Computed values

crystal	system	method	Si-O Wiberg bond order (bond to the leaving group)	IAO charge on the central Si atom [e]	IAO charge on the leaving O [e]
the seventh transition state in the aqueous cleavage of the Si-O bond of Si(NH2)2(OH)-OSiH3 (a cluster model of silicon oxynitride) by HF with HCl	3 further explicit waters, etchant at 1 mol/L, its parts already together, associative path; at this point: Si-O breaks	ωB97M-V/SMD//B3LYP-D4	0.18	1.86	-0.88
first intermediate in the aqueous cleavage of the Si-O bond of SiF3-OTi(OH)3 (a cluster model of a silicate of Ti) by water	3 further explicit waters, in pure water, associative path; at this point: adduct	ωB97M-V/SMD//B3LYP-D4	0.69	1.99	-0.83